Computed values

When Cu3VS3 (Cmm2) is calculated with r2SCAN+rVV10, the net magnetic moment is 0.01 μB/atom.
When Y2Mo3N6 (P-62m) is calculated with r²SCAN, the formation energy is -1.10 eV/atom.
We ran r2SCAN+U+rVV10 on FeBr3 (R-3c) and found that its formation energy is -0.57 eV/atom. Experiment gives FeBr3 (R-3) a formation enthalpy of -268.2 kJ/mol, or -0.6949 eV/atom (298 K).
We ran r²SCAN on Mn3Pd (Pmmn) and found that its shear modulus is 60 GPa and its Young's modulus is 150 GPa.
We ran r²SCAN on CaAgCuCl4 (P4122) and found that its volume is 23.3 Å³/atom.
We ran HSE on Ba2Fe2O5 (Ama2) and found that its net magnetic moment is 0.00 μB/atom.
When HfRuTaO7 (P21/c) is calculated with r2SCAN+rVV10, the volume is 11.3 Å³/atom.
When W2Re3Os4B (P-6m2) (without spin polarization) is calculated with r²SCAN, the volume is 13.8 Å³/atom.
When RePdP2 (P2/m) is calculated with r2SCAN+rVV10, the volume is 15.1 Å³/atom.
When Zr2O3(CO3) (C2/m) is calculated with r2SCAN+rVV10, the net magnetic moment is 0.00 μB/atom.
When CuTiO2(SeO3) (P-1) is calculated with r2SCAN+rVV10, the calculated band gap is 1.34 eV.
When ZrTiVCrGe2 (P21/m) is calculated with r²SCAN, the density is 6.64 g/cm³, the energy above competing phases is 68 meV/atom, the cohesive energy is 4.96 eV/atom and the states at Fermi level is 0.57 per eV per atom.
We ran r²SCAN on Cu2MoO5 (I41/a) and found that its density is 5.37 g/cm³, its energy above competing phases is 57 meV/atom and its cohesive energy is 4.83 eV/atom.
When Cs4(CN)Br3 (R3m) is calculated with diffusion Monte Carlo on cohesion (with LDA's fixed nodes, against r2SCAN), the correction by diffusion Monte Carlo to the cohesive energy is 0.09 eV per atom.
When NiMnTi2N4 (I-4m2) is calculated with r²SCAN, the calculated band gap is 0.00 eV.
We ran r2SCAN+rVV10 on a (11-20) slab of CdInSbTe (R3m) and found that its work function is 4.64 eV.
We ran r²SCAN on MoNi4P (P21/m) and found that its formation energy is -0.27 eV/atom.
We ran r²SCAN on ScIrSbTe5 (P21/m) and found that its net magnetic moment is 0.00 μB/atom.
We ran r²SCAN on TiTaN2 (R-3m) and found that its net magnetic moment is 0.00 μB/atom.
When YBi2OsO7 (Amm2) is calculated with r²SCAN, the shear modulus is 54 GPa and the Young's modulus is 143 GPa.
We ran r2SCAN+U on MnO (I-4m2) and found that its formation energy is -1.97 eV/atom. Experimentally, MnO (cubic, Fm-3m) has a formation enthalpy of -385.1 kJ/mol (298 K).
When YRuVO6 (P-1) is calculated with r²SCAN, the net magnetic moment is 0.01 μB/atom.
We ran r2SCAN+rVV10 on AuRuF7 (P21/c) and found that its volume is 14.3 Å³/atom.
We ran r²SCAN on SrV3In5 (P6/mmm) and found that its net magnetic moment is 0.15 μB/atom.